DFT results

[rev-vdW-DF2] clean Si(111)-2×2 with adatoms, band of the symmetric Si-H stretch of SiH2 bonded to two Si (one mode per cell) at the reacting site after the step Si2H6(g) → Si2H5* + H* (at an adatom and the nearest rest atom (bare Si and bare Si)), 1.5 nm² per periodic cell (remark: the product may have lower forms): ν̃_harm = 2093 cm-1
[GGA-PBEsol] SiO2 (amorphous, surface OH: 4.1 nm⁻²), band of the Si-O stretch of OH bonded to Si (mixed with the motion of the slab's own bonds; the higher in wavenumber of 2 such; 2 modes per cell) at the reacting site before the step O-H* + O-Hf(C5H5)(NMe2)2* → (O)2Hf(C5H5)(NMe2)* + HNMe2 (earlier: HfCp(NMe2)3 binds at O-H and loses NMe2 as HNMe2), 1.5 nm² per periodic cell (remark: such values missed their lab check in r2SCAN+rVV10; one small patch, and a learned potential made the glass): intensity-weighted harmonic frequency ΣI_iω_i/ΣI_i = 989 cm-1